rVV10 run on hexagonal Zn4Mg6Ba [P-6m2], In incorporated on the Zn sublattice (8-fold site), 1/12 substitution finished: D(E) averaged from about 0.4 eV below to about 0.4 eV above EF = 0.404 states/eV per atom
MS-B86bl run on tetragonal Sn4InPd3La2 [P-4m2] finished: D(E) averaged from about 0.4 eV below to about 0.4 eV above EF = 0.384 states/eV per atom
DFT-HSE06 run on orthorhombic Pd2LaGe [Pnma], Cu incorporated on the Pd sublattice, 1/16 substitution finished: D(E) averaged from about 0.4 eV below to about 0.4 eV above EF = 0.323 states/eV per atom
DFT-r2SCAN run on orthorhombic In2Eu [Imma] finished: D(E) averaged from about 0.4 eV below to about 0.4 eV above EF = 1.416 states/eV per atom, spin polarization near the Fermi level = 81.50 %, largest single-site spin moment (m_max) = 7.017 μ_B
DFT (LDA) run on hexagonal Zn3Rh2Y [P6/mmm], Ag incorporated on the Rh sublattice, 1/12 substitution finished: D(E) averaged from about 0.4 eV below to about 0.4 eV above EF = 0.594 states/eV per atom
HISS run on tetragonal MoTaN [P4/nmm], Nb incorporated on the Ta sublattice, 1/8 substitution finished: D(E) averaged from about 0.4 eV below to about 0.4 eV above EF = 0.202 states/eV per atom
revTPSS run on Mo2STe3 [Pm] finished: D(E) averaged from about 0.4 eV below to about 0.4 eV above EF = 0.349 states/eV per atom
vdW-DF-C09 run on monoclinic Ni3Pt5Si8 [Pm] finished: D(E) averaged from about 0.4 eV below to about 0.4 eV above EF = 0.269 states/eV per atom
DFT-HSE06 run on tetragonal Ir4Ba3Ge4 [I-42m] finished: D(E) averaged from about 0.4 eV below to about 0.4 eV above EF = 0.446 states/eV per atom
DFT-PBEsol run on SrCd2Ge2 [I4/mmm], Sb substituting for Ge, 1 in 10 finished: D(E) averaged from about 0.4 eV below to about 0.4 eV above EF = 0.365 states/eV per atom
DFT-r2SCAN run on orthorhombic SnSi3CGe3 [Pmm2], Al incorporated on the Si sublattice (next to 2 C), Al doping level: 8.33% finished: D(E) averaged from about 0.4 eV below to about 0.4 eV above EF = 0.115 states/eV per atom
DFT-HSE06 run on monoclinic WTaSi4 [C2/m], Ge incorporated on the Si sublattice (next to 5 Si, 4 Ta and 1 W), 1/24 substitution finished: D(E) averaged from about 0.4 eV below to about 0.4 eV above EF = 0.204 states/eV per atom